TiIn2 (space group P4/mmm) / r2SCAN / zz component of the Ti electric-field-gradient tensor in its principal axis system: -0.09 ×10²¹ V/m² / EFG asymmetry (Ti): 0.00 / magnitude of C_Q(Ti): 0.528 MHz / highest ν_NQR(Ti): 0.113 MHz / zz component of the In electric-field-gradient tensor in its principal axis system: -9.91 ×10²¹ V/m² / EFG asymmetry (In): 0.00
Sm4GaSbS9 (space group Aea2) / r2SCAN / zz component of the Ga electric-field-gradient tensor in its principal axis system: -1.94 ×10²¹ V/m² / EFG asymmetry (Ga): 0.72 / magnitude of C_Q(Ga): 8.02 MHz / highest ν_NQR(Ga): 4.35 MHz / zz component of the Sb electric-field-gradient tensor in its principal axis system: -25.9 ×10²¹ V/m² / EFG asymmetry (Sb): 0.67
NaLi4Cu3F12 (space group Im-3) / r2SCAN / calculated E_gap: 0.00 eV
CsPdCl3 (space group Ibam) / r2SCAN+rVV10 / average partial charge on cesium by Bader partitioning: 0.87 e / average partial charge on palladium by Bader partitioning: 0.67 e / average partial charge on chlorine by Bader partitioning: -0.52 e
ZnFe2F6 (space group P21/c) / HSE06 / calculated E_gap: 3.29 eV
Cs2ThCl4F2 (space group C2/m) / r2SCAN+rVV10 / average partial charge on cesium by Bader partitioning: 0.89 e / average partial charge on thorium by Bader partitioning: 2.75 e / average partial charge on chlorine by Bader partitioning: -0.75 e / average partial charge on fluorine by Bader partitioning: -0.76 e
Na4Tl3InO8 (space group R-3m) / r2SCAN / average partial charge on sodium by Bader partitioning: 0.87 e / average partial charge on thallium by Bader partitioning: 1.50 e / average partial charge on indium by Bader partitioning: 1.88 e / average partial charge on oxygen by Bader partitioning: -1.23 e
Fe2HBr8 (space group C2/m) / r2SCAN+U+rVV10 / zz component of the Fe electric-field-gradient tensor in its principal axis system: 4.22 ×10²¹ V/m² / EFG asymmetry (Fe): 0.07 / zz component of the H electric-field-gradient tensor in its principal axis system: 0.50 ×10²¹ V/m² / EFG asymmetry (H): 0.28 / magnitude of C_Q(H): 0.035 MHz / highest ν_NQR(H): 0.028 MHz
GaAl4 (space group I4/mmm) / r2SCAN / nearest-neighbour Al–Al distance: 2.81 Å / shortest Ga–Al distance: 2.85 Å
Ti3PoCl7 (space group P3m1) / r2SCAN+U+rVV10 / m_e*: 5.20 m_0
Zr3ZnAl2 (space group P4/mmm) / r2SCAN / Re ε_r at 633 nm wavelength: 0.39 / imaginary dielectric function ε_2(633 nm): 17
TlCa2MnCl8 (space group P2/m) / HSE06 / calculated smallest direct gap: 1.00 eV / bandgap calculated with spin–orbit coupling (SOC): 0.72 eV
K4Ce3PaS8 (space group R-3m) / r2SCAN+rVV10 / Pa 5f orbital occupancy per atom: 1.8 / mean energy of the filled protactinium 5f states measured from the Fermi level: -1.48 eV / S 3p orbital occupancy per atom: 4.8 / mean energy of the filled sulfur 3p states measured from the Fermi level: -4.05 eV
Mg4Sn3 (space group Immm) / r2SCAN / bulk modulus B: 49 GPa
AgOsOCl4 (space group P-1) / r2SCAN+rVV10 / plasma energy: 2.27 eV / RMS Fermi velocity: 3.05 ×10⁵ m/s / resistivity–mean free path product (ρλ): 35.7 ×10⁻¹⁶ Ω m² / ω_p,min: 0.38 eV / ω_p,max: 3.67 eV / resistivity × MFP along the best axis: 15.5 ×10⁻¹⁶ Ω m²
Sc2RuIn2 (space group I4/mmm) / r2SCAN / Im ε_inter at ħω = 3 eV: 19 / Im ε_inter at ħω = 5 eV: 7.5